First-principles data

## MoRh6Zn5 [Cmmm]
r2SCAN results
L*: 82
a* value: 0.00
CIE b*: 0.00
C*ab: 0.00

## CrTiO4 [P2/c]
r2SCAN+U results
bandgap pressure coefficient αP: 1.3 meV/GPa
computed slope of Eg versus the natural logarithm of volume: -0.31 eV
computed direct band gap deformation potential ∂Eg,dir/∂ln V: -1.72 eV
slope of ln(magnetic moment) vs. ln(volume): 1.03
incompressibility K: 240 GPa

## Ba2LaCu2VO8 [P4/mmm]
r2SCAN results
Pugh's ductility index (B/G): 1.78
longitudinal elastic wave velocity (vl): 5.99 km s⁻¹
transverse elastic wave velocity vt: 3.39 km s⁻¹
average elastic wave velocity vm: 3.77 km s⁻¹
θD: 479 K
minimum lattice thermal conductivity: 1.3 W m⁻¹ K⁻¹

## CuMg2InSe4 [Cm]
r2SCAN+rVV10 results
occupied Se 4p band centre relative to the VBM: -3.34 eV